{"compound": "gaseous Sr(C14H23)2(thf) (C14H23 has SMILES CC(C)c1cc(C(C)C)c(C(C)C)[cH-]1)", "system": "from the crystalline phase in C2/c with Z_prim = 2", "method": "rev-vdW-DF2", "lowest harmonic vibrational frequency [cm^-1]": 19}